formula, space group, case, method, remark, result
beta-Ga2O3, "C2/m, No. 12", "Li-on-Ga substitution paired with a S-on-O substitution, charge state 0, Ga site with 4 O neighbours at 1.84–1.87 Å and O site with 3 Ga neighbours at 1.84–1.94 Å", DFT (r2SCAN), -, net atomic charge from Bader analysis for one O atom 1.3 Å from the center of the defect -1.16 e; net atomic charge from Bader analysis for one O atom 2.0 Å from the center of the defect -1.32 e; net atomic charge from Bader analysis for one O atom 2.1 Å from the center of the defect -1.31 e; net atomic charge from Bader analysis for one Ga atom 2.9 Å from the center of the defect 1.91 e; net atomic charge from Bader analysis for one Ga atom 3.0 Å from the center of the defect 1.91 e; net atomic charge from Bader analysis for one Ga atom 3.3 Å from the center of the defect 1.90 e
otherwise uncovered (110) surface of GaSb, -, "reaction AsH3(g) + Cl* → AsH2* + HCl(g) (exchange with a surface group; the molecule's H atom bonds to the surface group's Cl atom, and the rest of the molecule stays on the surface) at a surface Ga atom, neighbouring Sb site occupied by H, cell area 1.58 nm²", ωB97M-V//r2SCAN+rVV10, not checked against measurements, adsorption energy of the reactant before it reacts (negative values mean binding) -0.84 eV; energy of the separated products relative to the separated reactants 0.54 eV; energy change from separated reactants to products still adsorbed on the surface 0.06 eV; desorption energy of the gas-phase product 0.48 eV